PbSrZr2O6 [Amm2] | vdW-DF2 | electron effective mass: 1.23 m0
Se2S [C2] | r2SCAN+rVV10 | volume per atom: 26.1 A^3/atom